First-principles data

With HSE06, we obtain for rock-salt stannous telluride (-2.4% uniaxial strain along [001]) an elastic strain energy of 9.393 meV atom⁻¹ and a uniaxial tensile stress (negative in compression) of -5.288 GPa.

With Stillinger-Weber (force field), we obtain for open-framework Si (Si24) (Cmcm) (+2.25% shear strain between [010] and [100]) an elastic strain energy of 1.314 meV atom⁻¹ and a shear stress of 0.840 GPa.

With PET-OMAD-S (machine-learned potential), we obtain for monoclinic barium bismuth oxide (C2/m) (+3.6% shear strain between [010] and [100]) an elastic strain energy of 2.491 meV atom⁻¹ and a shear stress of 1.069 GPa.

With vdW-DF2, we obtain for orthorhombic PbSnMgTe₃ (Imm2) (+3% biaxial strain in the (100) plane, other dimensions held) an elastic strain energy of 11.00 meV atom⁻¹ and an avg. in-plane stress (+ = tension) of 1.496 GPa.

Calculations on Sc4SbS2 (Cmcm) (-4.5% biaxial strain in the (001) plane, other dimensions held) with r2SCAN (remark: doubtful) yield an elastic strain energy of 58.91 meV atom⁻¹.

Calculations on Hg3Cu7 (C2/m) (-1.5% uniaxial strain along [001]) with PET-OMAD-S (machine-learned potential) yield an elastic strain energy of 1.097 meV atom⁻¹ and a uniaxial tensile stress (negative in compression) of -1.708 GPa.

With r2SCAN, we obtain for Cs3NbO4 (Imm2) (+1.5% biaxial strain in the (001) plane) an elastic strain energy of 1.289 meV atom⁻¹ and an avg. in-plane stress (+ = tension) of 0.632 GPa.

Calculations on ScBiO3 (Cc) (+1.5% uniaxial strain along [001]) with MACE-MPA-0+D3(BJ) (machine-learned potential) yield an elastic strain energy of 1.644 meV atom⁻¹ and a uniaxial tensile stress (negative in compression) of 2.545 GPa.

With PBEsol, we obtain for tetragonal CdHgOTe (P4̄) (-1.5% biaxial strain in the (001) plane) an elastic strain energy of 1.108 meV atom⁻¹ and an avg. in-plane stress (+ = tension) of -0.457 GPa.

Calculations on tetragonal Mg₂SnSiN₄ (I4̄) (-4.5% biaxial strain in the (001) plane) with vdW-DF2 yield an elastic strain energy of 31.74 meV atom⁻¹ and an avg. in-plane stress (+ = tension) of -9.245 GPa.

Calculations on monoclinic In₂Al₂BP₅ (Cm) (-2.4% biaxial strain in the (010) plane) with GFN1-xTB (tight binding) yield an elastic strain energy of 10.31 meV atom⁻¹ and an avg. in-plane stress (+ = tension) of -3.257 GPa.

Calculations on cubic TiPdNi₄ (F4̄3m) (+1.2% uniaxial strain along [001]) with EAM (force field) yield an elastic strain energy of 0.822 meV atom⁻¹ and a uniaxial tensile stress (negative in compression) of 1.720 GPa.